formula; system; theory; remark; result
hydroxylated monoclinic HfO2(-111), with 2.3 terminal OH and 2.3 bridging OH per nm²; "C atom (in C8H19N2OW; bonded to 3 H and C; one of 6 alike) of the adsorbed product of the step O-W(NtBu)2(NMe2)* + H2O → O-W(NtBu)2(OH)* + HNMe2 (earlier: W(NtBu)2(NMe2)2 binds at O-H and loses NMe2 as HNMe2), coverage 0.76 per nm²"; HSE06 ΔSCF on r²SCAN+rVV10 geometries; "not checked against measurements; the product may have lower forms"; core-level C 1s binding-energy shift (relative to C bonded to 3 H and C in gaseous W(NtBu)2(NMe2)2) -0.04 eV
α-cristobalite SiO2(101) with 4.9 single silanols per nm²; "C atom (in C4H11N2, which has no bond to the surface; bonded to 3 H and N; one of 2 alike) of reacted N,N'-dimethylacetamidine (turned into C4H11N2 (with H from the slab, with no bond to the surface)), coverage 0.61 per nm²"; r²SCAN ΔSCF on r²SCAN+rVV10 geometries; "not checked against measurements; other products may be lower"; "core-level C 1s binding-energy shift (relative to C bonded to 3 H and N in gaseous HMe-amd, a mean over 2 such atoms) 0.90 eV; initial-state part of the C 1s shift (relative to C bonded to 3 H and N in gaseous HMe-amd, a mean over 2 such atoms) 1.62 eV; final-state (screening) part of the C 1s shift (relative to C bonded to 3 H and N in gaseous HMe-amd, a mean over 2 such atoms) -0.72 eV"